YIrAl [Pbcm]; DFT (r2SCAN); average volume per atom: 19.6 Å^3/atom